{"formula": "Ge–Sn bond oxidation in GeH2(OH)-SnH3 (GeSn model cluster) by aqueous HO2⁻", "case": "alternative path (not the lowest found) via multi-step oxidation, 3 extra explicit waters, 1 M etchant", "xc": "ωB97M-V/C-PCM//B3LYP-D4", "remark": "this method missed its lab check; rough, as a constrained structure stands in for a saddle", "ΔG‡(25 °C, largest rise from reactants or any earlier minimum) [kJ/mol]": 59.0}
{"formula": "aqueous oxidation of the Si-H bond of Si(OSiH3)(SiH3)2-H (a cluster model of silicon's native oxide) by H2O2", "case": "stepwise oxidation mechanism, 3 additional explicit waters, etchant concentration 1 mol/L", "xc": "PBE0-D3(BJ)/SMD//B3LYP-D4", "remark": "this method missed its lab check", "ΔG‡(25 °C, largest rise from reactants or any earlier minimum) [kJ/mol]": 109.5, "log₁₀(k_TST/s⁻¹) per bond (25 °C, [etchant] = 1 M)": -6.4}
{"formula": "aqueous oxidation of the Si-H bond of Si(SiH3)3-H (a cluster model of silicon) by H2O2 with NH3", "case": "multi-step oxidation pathway, 3 extra explicit waters, 1 mol L⁻¹ pre-associated etchant", "xc": "ωB97M-V/C-PCM//B3LYP-D4", "remark": "this method missed its lab check; probably too high, as this functional overestimates saddles with a long O-O bond", "ΔG‡(25 °C, largest rise from reactants or any earlier minimum) [kJ/mol]": 129.8, "common logarithm of the transition-state theory (TST) rate per bond per second with 1 molar pre-associated etchant at 25 °C": -9.9}
{"formula": "attack by H2O2, with retention of its O–O bond, that ruptures the Al–O bond of an Al(OH)2(H2O)-OAl(OH)2(H2O) cluster representing Al2O3 in aqueous medium", "case": "3 additional explicit waters, etchant concentration 1 mol/L, via initial coordination of the entering group to the metal", "xc": "PBE0-D3(BJ)/SMD//B3LYP-D4", "remark": "this method missed its lab check; the metal has fewer neighbors than in many solids, so may react far more easily than its film; the metal may hold too few waters; ωB97M-V's barriers on metals are below measured ones; forms with a further bridge, which can be much lower, were left out", "ΔG‡(25 °C, largest rise from reactants or any earlier minimum) [kJ/mol]": 55.8, "log₁₀(k_TST/s⁻¹) per bond (25 °C, [etchant] = 1 M)": 3.0}
{"formula": "the aqueous cleavage of the Si-Si bond of Si(SiH3)F2-SiH3 (a cluster model of silicon) by OH⁻", "case": "3 further explicit waters, etchant at 1 mol/L, associative path", "xc": "PBE0-D3(BJ)/SMD//B3LYP-D4", "remark": "this method missed its lab check", "ΔG‡(25 °C, largest rise from reactants or any earlier minimum) [kJ/mol]": 41.2, "log₁₀(k_TST/s⁻¹) per bond (25 °C, [etchant] = 1 M)": 5.6}
{"formula": "aqueous oxidation of the Si-H bond of SiH(SiH3)2-H (a cluster model of silicon) by H2O2 with F⁻", "case": "3 further explicit waters, etchant at 1 mol/L, its parts already together, an alternative to the lowest path found, multistep oxidation", "xc": "LC-ωPBE-D3(BJ)/SMD//B3LYP-D4", "remark": "this method missed its lab check", "ΔG‡(25 °C, largest rise from reactants or any earlier minimum) [kJ/mol]": 153.8}
{"formula": "HF-mediated Si–Ge bond scission in the SiGe model cluster SiH(OH)2-GeH3 in water", "case": "associative pathway, 3 additional explicit waters, etchant concentration 1 mol/L", "xc": "LC-ωPBE-D3(BJ)/SMD//B3LYP-D4", "remark": "this method missed its lab check; ωB97M-V's barriers for Ge and SiGe are far above those from measured etch rates", "ΔG‡(25 °C, largest rise from reactants or any earlier minimum) [kJ/mol]": 74.0, "log₁₀(k_TST/s⁻¹) per bond (25 °C, [etchant] = 1 M)": -0.2}
{"formula": "oxidation of the Ga–P bond in the GaP cluster model Ga(OH)2(H2O)-PH2 by Br2 in aqueous solution", "case": "stepwise oxidation mechanism, 3 additional explicit waters, etchant concentration 1 mol/L", "xc": "r²SCAN-D4/SMD//B3LYP-D4", "remark": "this method missed its lab check; rough, as its top isn't a saddle; the metal has fewer neighbors than in many solids, so may react far more easily than its film; the metal may hold too few waters; ωB97M-V's barriers on metals are below measured ones", "ΔG‡(25 °C, largest rise from reactants or any earlier minimum) [kJ/mol]": 12.9, "log₁₀(k_TST/s⁻¹) per bond (25 °C, [etchant] = 1 M)": 10.5}
{"formula": "aqueous reaction between the HF2⁻ anion and Si(OH)3-CH2SiH3 (a cluster analogue of SiC or SiCO) that breaks the Si–C linkage", "case": "1 further explicit water, etchant at 1 mol/L, associative path", "xc": "LC-ωPBE-D3(BJ)/SMD//B3LYP-D4", "remark": "this method missed its lab check; B3LYP-D4 and ωB97M-V disagree, so the saddle may be misplaced; with so few waters the separated reactants lie too high, so the etchant seems too reactive", "ΔG‡(25 °C, largest rise from reactants or any earlier minimum) [kJ/mol]": 151.9, "log₁₀(k_TST/s⁻¹) per bond (25 °C, [etchant] = 1 M)": -13.8}
{"formula": "Si–O bond cleavage in Si(OH)3-OSiH3 (a cluster model of SiO2) by OH⁻ in aqueous solution", "case": "associative pathway, 4 additional explicit waters, etchant concentration 1 mol/L", "xc": "ωB97M-V/C-PCM//B3LYP-D4", "remark": "this method missed its lab check", "ΔG‡(25 °C, largest rise from reactants or any earlier minimum) [kJ/mol]": 58.2, "log₁₀(k_TST/s⁻¹) per bond (25 °C, [etchant] = 1 M)": 2.6}
{"formula": "cleavage of the Si–H bond in the Si(SiH3)F2–H cluster model of silicon by F⁻ in aqueous solution", "case": "associative pathway, 3 additional explicit waters, etchant concentration 1 mol/L", "xc": "PBE0-D3(BJ)/SMD//B3LYP-D4", "remark": "this method missed its lab check", "free energy of activation ΔG_act (25 °C, max. rise from reactants or any prior minimum, even off-path) [kJ/mol]": 91.4, "log₁₀(k_TST/s⁻¹) per bond (25 °C, [etchant] = 1 M)": -3.2}
{"formula": "Ge-Ge bond-breaking step in germanium etching by aqueous F⁻ (cluster model GeF3-GeH3)", "case": "associative pathway, 3 additional explicit waters, etchant concentration 1 mol/L", "xc": "r²SCAN-D4/SMD//B3LYP-D4", "remark": "this method missed its lab check; ωB97M-V's barriers for Ge and SiGe are far above those from measured etch rates", "ΔG‡(25 °C, largest rise from reactants or any earlier minimum) [kJ/mol]": 128.0, "log₁₀(k_TST/s⁻¹) per bond (25 °C, [etchant] = 1 M)": -9.6}